{"formula": "(132) tetragonal ordered Sn0.1Ge0.9 surface", "sg": "#82", "xc": "r2SCAN+rVV10", "remark": "may be polar", "surface energy [J/m²]": 1.25}
{"formula": "orthorhombic AlGe2AsO8", "sg": "#65", "xc": "r2SCAN+rVV10", "net magnetic moment [μB per atom]": 0.00}
{"formula": "triclinic AlGa7Li5NaSb2Te12", "sg": "#1", "xc": "DFT-r2SCAN", "energy above competing phases [meV/atom]": 19}
{"formula": "orthorhombic ordered In0.5Al0.5As", "sg": "#33", "xc": "DFT-HSE06", "calculated band gap [eV]": 1.61}
{"formula": "orthorhombic KC3H", "sg": "#74", "xc": "DFT-r2SCAN", "net magnetic moment [μB per atom]": 0.00}
{"formula": "tetragonal AgMg2LiAs2", "sg": "#122", "case": "interstitial hydrogen", "xc": "r2SCAN+rVV10, against HSE06's band edges", "defect's donor level, below the conduction-band bottom [eV]": 0.63, "defect's acceptor level, above the valence-band top [eV]": 0.73, "defect's deepest level, from the nearer band edge [eV]": 0.63, "formation energy of interstitial H⁺ at the valence-band top [eV]": 1.32}
{"formula": "N-wollastonite (YSiO2N)", "sg": "#15", "case": "(100) slab", "xc": "DFT-r2SCAN", "surface energy [J/m²]": 1.48}
{"formula": "monoclinic NiCoSi2", "sg": "#4", "xc": "DFT-r2SCAN", "density [g/cm³]": 6.70, "energy above competing phases [meV/atom]": 31, "cohesive energy [eV/atom]": 5.12, "states at Fermi level [per eV per atom]": 0.36}
{"formula": "monoclinic Lu4Sr2Si9CN16", "sg": "#8", "case": "without spin polarization", "xc": "DFT-r2SCAN", "formation energy [eV per atom]": -1.43}
{"formula": "(001) tetragonal AuTa2Hf surface", "sg": "#129", "xc": "DFT-r2SCAN", "work function [eV]": 4.63}
{"formula": "monoclinic SbTe2", "sg": "#12", "xc": "r2SCAN+D4", "mean surface energy of the equilibrium shape [J/m²]": 0.26, "share of the equilibrium shape on its main form of face [%]": 23, "flatness of the equilibrium shape": 1.23, "elongation of the equilibrium shape": 1.06, "sphericity of the equilibrium shape": 0.93, "formation energy of a 5 nm particle [eV per atom]": 0.017}
{"formula": "tetragonal Ga19SbAs20", "sg": "#82", "xc": "r2SCANh", "net magnetic moment [μB per atom]": 0.00}
{"formula": "rhombohedral Mg2Y2Si2Te", "sg": "#160", "xc": "r2SCAN+rVV10", "density [g/cm³]": 3.75, "energy above competing phases [meV/atom]": 157, "cohesive energy [eV/atom]": 4.20}
{"formula": "sudburyite (palladium antimonide)", "sg": "#194", "case": "(11-20) slab", "xc": "DFT-r2SCAN", "work function [eV]": 4.75}
{"formula": "CaWO4", "sg": "I41/a", "xc": "r2SCANh", "formation energy [eV per atom]": -2.85, "measured": "formation enthalpy -1645.2 kJ/mol (scheelite, 298.15 K)"}
{"formula": "Rb17Na6InAl8F48", "sg": "Immm", "xc": "DFT-HSE06", "calculated band gap with spin-orbit coupling [eV]": 5.42}
{"formula": "(11-21) hexagonal Os3Mn2Si surface", "sg": "#189", "xc": "DFT-r2SCAN", "surface energy [J/m²]": 2.47}
{"formula": "tetragonal RuScLaBaSiO3", "sg": "#129", "xc": "DFT-r2SCAN", "density [g/cm³]": 6.20, "cohesive energy [eV/atom]": 6.34, "states at Fermi level [per eV per atom]": 0.221}
{"formula": "monoclinic RuCo47Si23B", "sg": "#6", "xc": "DFT-r2SCAN", "largest atomic moment [μB]": 1.58, "magnetisation [T]": 0.59, "size of the spin polarisation at Fermi level [%]": 22, "lead of parallel spins over the best other order [meV per magnetic atom]": 8}
{"formula": "Ni16Ge15Te", "sg": "Amm2", "xc": "DFT-r2SCAN", "net magnetic moment [μB per atom]": 0.00}
{"formula": "(10-12) hexagonal NbCsTe2 surface", "sg": "#194", "xc": "DFT-r2SCAN", "work function [eV]": 2.58}
{"formula": "HfNb3Re2B4", "sg": "Amm2", "case": "(102) surface", "xc": "DFT-r2SCAN", "surface energy [J/m²]": 3.46}
{"formula": "(210) tetragonal InSc2Ge2 surface", "sg": "#127", "xc": "DFT-r2SCAN", "surface energy [J/m²]": 0.78}
{"formula": "(110) orthorhombic Rh2YB2 surface", "sg": "#70", "xc": "DFT-r2SCAN", "work function [eV]": 4.44}
{"formula": "Gd4IrTe3", "sg": "I-43m", "xc": "r2SCAN+rVV10", "formation energy [eV per atom]": -1.45}
{"formula": "PbO", "sg": "Pmc21", "xc": "r2SCAN+rVV10", "formation energy [eV per atom]": -1.25, "measured": "PbO (litharge, P4/nmm): formation enthalpy -217.3 kJ/mol (298 K)"}
{"formula": "TaRu3C", "sg": "Pm-3m", "xc": "DFT-r2SCAN", "formation energy [eV per atom]": -0.08}
{"formula": "tetragonal Hg2CaBa4Si2", "sg": "#140", "xc": "r2SCAN+rVV10", "density [g/cm³]": 5.60, "energy above competing phases [meV/atom]": 127, "cohesive energy [eV/atom]": 2.92, "states at Fermi level [per eV per atom]": 0.62}
{"formula": "orthorhombic BeMg3S4", "sg": "#31", "xc": "DFT-HSE06", "formation energy [eV per atom]": -1.45}
{"formula": "orthorhombic nickel rhodite", "sg": "#74", "xc": "r2SCAN+U", "calculated band gap [eV]": 1.14}
{"formula": "tetragonal PdMg2Te2", "sg": "#122", "xc": "DFT-r2SCAN", "density [g/cm³]": 5.78, "energy above competing phases [meV/atom]": 58, "cohesive energy [eV/atom]": 3.25}
{"formula": "tetragonal SnIn5Cu2Ni", "sg": "#127", "xc": "DFT-r2SCAN", "volume [Å³ per atom]": 19.1}